Calculated properties

P6/mmm TiB2(10-11) on P63/mmc NiAs(10-10) / r²SCAN+rVV10 / work of separation W_sep: 2.03 J/m^2 / minimum interfacial distance: 2.04 Å / contact potential difference: -0.465 eV
dicesium trisulfide (010) grown on gallium arsenide (100) / r²SCAN+rVV10 with HSE06 band edges / valence-band offset (film minus the substrate): -0.908 eV / conduction-band offset (film minus the substrate): 0.203 eV
P4/mmm CoPt(100) on P42/nmc HfO2(100) / r²SCAN+rVV10 (remark: this method failed a lab check: work of separation) / work of separation W_sep: 2.19 J/m^2
zirconium germanate (001) grown on strontium telluride (100) / r²SCAN+rVV10 with HSE06 band edges / valence-band offset (film minus the substrate): -3.70 eV / conduction-band offset (film minus the substrate): -0.0760 eV
copper (111)/fluorite-type calcium fluoride (111) stack / r²SCAN+rVV10 / interface distance d_int: 2.44 Å
P2/c ScNbO4(110) on F-43m InP(110) / r²SCAN+rVV10 / work of separation W_sep: 0.500 J/m^2 / minimum interfacial distance: 2.23 Å / interface dipole potential: -0.523 eV
copper indium diselenide (101)/barium stannate (110) junction, lattice match 2 / r²SCAN+rVV10 / work of separation W_sep: 0.748 J/m^2 / minimum interfacial distance: 2.14 Å / interface dipole potential: 0.384 eV
vertical tin disulfide/bismuth oxybromide heterostructure of monolayers / r²SCAN+rVV10 with HSE06 band edges / conduction-band offset (top layer minus the bottom layer): -0.0693 eV
P42/nmc HfO2(100) on C2/c NdNbO4(010) / r²SCAN+rVV10 / work of separation W_sep: 1.74 J/m^2 / minimum interfacial distance: 2.19 Å / interface dipole potential: 0.115 eV
Ni(001) on HfO2(001) (tetragonal zirconia structure) / r²SCAN+rVV10 with HSE06 band edges / Schottky barrier Φ_n: 1.86 eV [measured: Ni on HfO2: Schottky barrier for electrons 3.4 eV (ALD film on (100) Si, internal photoemission)]
BL Pt₂TlS₃ / r²SCAN+rVV10 (remark: this method failed a lab check: normal stiffness) / layer-breathing force constant per unit area (K_z): 66.7 GPa/nm
PbTi electrode on a-ZrO₂ / r2SCAN (remark: a learned potential made the glass) / work function of the separated electrode: 3.67 eV / unrelaxed work of separation: 1.38 J/m^2
silver(III) oxide (010)/zirconium diselenide (0001) junction / r²SCAN+rVV10 / work of separation W_sep: 0.874 J/m^2 / minimum interfacial distance: 1.81 Å / interface dipole potential: 1.16 eV
indium arsenide (110) grown on ScNiSb (110) / r²SCAN+rVV10 with HSE06 band edges / valence-band offset (film minus the substrate): -0.897 eV / conduction-band offset (film minus the substrate): -0.966 eV
zirconium silicon selenide (001)/thallium indium ditelluride (110) junction / r²SCAN+rVV10 / minimum interfacial distance: 3.54 Å / interface dipole potential: 0.351 eV
titanium (0001)/1L-HfSe₂ contact / r²SCAN+rVV10 (remark: the sheet didn't stay whole) / unrelaxed work of separation W_sep: 2.53 J/m^2 / vertical distance between the monolayer and the surface: 2.07 Å / contact work function: 4.74 eV / shift of the vacuum level caused by the 2D overlayer: 0.0447 eV
Y on InGaP2(001) / r²SCAN with HSE06 band edges (remark: this method failed a lab check: a barrier's change between two contacts on one III–V crystal; this method failed a lab check: a barrier's change between two nitrides or other such compounds on Si or Ge) / Schottky barrier Φ_n: 0.150 eV / Schottky barrier Φ_p: 1.58 eV
interface of zinc selenide with ZnS₀.₁₂₅Se₀.₇₅Te₀.₁₂₅, strained to ZnSe (001) / HSE06 with spin–orbit coupling / conduction-band offset (second layer minus the first layer): 0.00270 eV / valence-band offset (first layer minus the second layer): -0.218 eV / computed E_g(first layer): 2.32 eV / computed E_g(second layer): 2.11 eV
ruthenium ditelluride (110)/silicon (110) junction / r²SCAN+rVV10 / work of separation W_sep: 1.96 J/m^2 / minimum interfacial distance: 2.40 Å / interface dipole potential: -0.381 eV
Fm-3m PrN(100) on Fm-3m MgS(100) / r²SCAN+rVV10 / work of separation W_sep: 1.34 J/m^2 / minimum interfacial distance: 2.52 Å / interface dipole potential: -1.82 eV
calcium fluoride (110)/HoAuSn (110) junction / r²SCAN+rVV10 / work of separation W_sep: 0.984 J/m^2 / minimum interfacial distance: 2.15 Å / interface dipole potential: -1.77 eV
lithium hydride (100) grown on germanium (100) / r²SCAN+rVV10 with HSE06 band edges / valence-band offset (film minus the substrate): -2.79 eV / conduction-band offset (film minus the substrate): 0.504 eV
tungsten diselenide (0001)/rubidium bromide (100) junction / r²SCAN+rVV10 / work of separation W_sep: 0.223 J/m^2 / minimum interfacial distance: 3.61 Å / interface dipole potential: 0.215 eV
tantalum dioxide (100)/tantalum nitride (101̄0) [P6̄m2] junction, lattice match 3 / r²SCAN+rVV10 / work of separation W_sep: 2.46 J/m^2 / minimum interfacial distance: 2.05 Å / contact potential difference: -1.26 eV